According to r²SCAN, the (10-10) surface of Sc3RhGa3Ge2 (P-62m) (ending in Sc over Ge) has an outer atoms move out from slab middle (Sc) of -0.19 Å.
According to r²SCAN, a (1 1 1)-oriented surface of CsCl-type AgLa (outermost layer a half-occupied layer of Ag, subsurface La) has an outer atoms move out from slab middle (Ag) of -0.51 Å.
At the r²SCAN level, a (3 3 1)-oriented surface of cubic hafnia (Fm$\bar{3}$m) (outermost layer O, subsurface Hf) shows an outer atoms move out from slab middle (O) of 0.01 Å.
According to r²SCAN, a (2 0 1)-oriented surface of V$_{2}$Se (C2/m) (outermost layer Se, subsurface V and V) has an outer atoms move out from slab middle (Se) of 0.09 Å.
At the r²SCAN level, a (1 0 0)-oriented surface of Al$_{4}$ZnO$_{7}$ (C2/c) (outermost layer a half-occupied layer of ZnO, subsurface AlO$_{2}$) shows an outer atoms move out from slab middle (O) of -0.39 Å and an outer atoms move out from slab middle (Zn) of -0.80 Å.
According to r²SCAN, a (0 0 1)-oriented surface of Fe$_{2}$Zr$_{2}$Hf$_{3}$ (C2/m) (outermost layer Hf, subsurface Fe) has an outer atoms move out from slab middle (Hf) of -0.30 Å.
According to r²SCAN, BaTiOF4 (110) (Pbcm, No. 57) (terminated by F over Ba) has an outer atoms move out from slab middle (F) of -0.07 Å.
According to r2SCAN+U, the (110) surface of BaFeF4 (Cmc21) (ending in F over Ba) has an outer atoms move out from slab middle (F) of -0.20 Å.
According to r²SCAN, ErNi2B2 (11-1) (C2/c, No. 15) (terminated by Er over Ni) has an outer atoms move out from slab middle (Er) of -0.15 Å.
According to r2SCAN+rVV10, a (11$\bar{2}$0)-oriented surface of KGaBr$_{4}$ (potassium tetrabromogallate) (R3c) (outermost layer 2 Br, subsurface Br) has an outer atoms move out from slab middle (Br) of 0.14 Å.
At the r²SCAN level, a (11$\bar{2}$0)-oriented surface of V$_{3}$S$_{4}$ (trivanadium tetrasulfide) (P6$_{3}$/m) (outermost layer a half-occupied layer of S, subsurface V) shows an outer atoms move out from slab middle (S) of 0.08 Å.
At the r2SCAN+rVV10 level, a (3 1 $\bar{2}$)-oriented surface of SbS$_{2}$ (C2/m) (outermost layer S, subsurface S, S and SbS) shows an outer atoms move out from slab middle (S) of 0.01 Å.